{"compound": "TiNbRuAl₅", "space_group": "P4/mmm", "method": "PBEsol", "N(E) within ~0.4 eV of E_F [states/eV per atom]": 0.649}